First-principles data

## La3CoAlS7 (space group P6_3)
DFT-r2SCAN results
average vibrational frequency of the lanthanum atoms: 105 1/cm
average vibrational frequency of the cobalt atoms: 127 1/cm
average vibrational frequency of the aluminum atoms: 339 1/cm
average vibrational frequency of the sulfur atoms: 227 1/cm

## In2BP3O12 (space group P6_3/m)
DFT-r2SCAN results
average vibrational frequency of the indium atoms: 170 1/cm
average vibrational frequency of the boron atoms: 927 1/cm
average vibrational frequency of the phosphorus atoms: 650 1/cm
average vibrational frequency of the oxygen atoms: 530 1/cm

## D019 Fe3Sn
DFT-r2SCAN results
average vibrational frequency of the iron atoms: 178 1/cm
average vibrational frequency of the tin atoms: 140 1/cm

## ScAsO4 (space group Cmcm)
DFT-r2SCAN results
average vibrational frequency of the scandium atoms: 264 1/cm
average vibrational frequency of the arsenic atoms: 332 1/cm
average vibrational frequency of the oxygen atoms: 468 1/cm

## K3Bi3HfSe8 (space group R-3m)
r2SCAN+rVV10 results
average vibrational frequency of the potassium atoms: 116 1/cm
average vibrational frequency of the bismuth atoms: 76 1/cm
average vibrational frequency of the hafnium atoms: 96 1/cm
average vibrational frequency of the selenium atoms: 128 1/cm

## BaNi(PO4)2 (space group P-3)
r2SCAN+U results
average vibrational frequency of the barium atoms: 91 1/cm
average vibrational frequency of the nickel atoms: 362 1/cm
average vibrational frequency of the phosphorus atoms: 610 1/cm
average vibrational frequency of the oxygen atoms: 510 1/cm

## InAlSb2 (space group R3m)
r2SCAN+rVV10 results
average vibrational frequency of the indium atoms: 120 1/cm
average vibrational frequency of the aluminum atoms: 264 1/cm
average vibrational frequency of the antimony atoms: 122 1/cm

## Pd4S (space group P-42_1c)
DFT-r2SCAN results
average vibrational frequency of the palladium atoms: 123 1/cm
average vibrational frequency of the sulfur atoms: 252 1/cm

## La2HfO5 (space group Pnma)
DFT-r2SCAN results
average vibrational frequency of the lanthanum atoms: 138 1/cm
average vibrational frequency of the hafnium atoms: 176 1/cm
average vibrational frequency of the oxygen atoms: 389 1/cm

## PdGeTeS2 (space group C2/m)
r2SCAN+rVV10 results
average vibrational frequency of the palladium atoms: 142 1/cm
average vibrational frequency of the germanium atoms: 196 1/cm
average vibrational frequency of the tellurium atoms: 125 1/cm
average vibrational frequency of the sulfur atoms: 251 1/cm

## Al2WO6 (space group P4_2/mnm)
DFT-r2SCAN results
average vibrational frequency of the aluminum atoms: 398 1/cm
average vibrational frequency of the tungsten atoms: 196 1/cm
average vibrational frequency of the oxygen atoms: 511 1/cm

## NiCu3 (space group Cmmm)
DFT-r2SCAN results
average vibrational frequency of the nickel atoms: 194 1/cm
average vibrational frequency of the copper atoms: 183 1/cm

## Cu2CdGeTe3S (space group Cm)
r2SCAN+rVV10 results
DOS-weighted average phonon frequency ωav: 140 1/cm
first-moment Debye temperature: 269 K
largest frequency gap in the phonon band structure: 39 1/cm
vibrational zero-point energy: 26.1 meV/atom
specific heat cv at 298 K: 0.261 kJ/(kg K)

## Mo3Pd2N (space group P4132)
DFT-r2SCAN results
average vibrational frequency of the molybdenum atoms: 181 1/cm
average vibrational frequency of the palladium atoms: 176 1/cm
average vibrational frequency of the nitrogen atoms: 494 1/cm

## CoSn2O5 (space group Cmcm)
r2SCAN+U results
average vibrational frequency of the cobalt atoms: 208 1/cm
average vibrational frequency of the tin atoms: 212 1/cm
average vibrational frequency of the oxygen atoms: 447 1/cm

## KLiHfF6 (space group P-31c)
DFT-r2SCAN results
average vibrational frequency of the potassium atoms: 124 1/cm
average vibrational frequency of the lithium atoms: 335 1/cm
average vibrational frequency of the hafnium atoms: 152 1/cm
average vibrational frequency of the fluorine atoms: 281 1/cm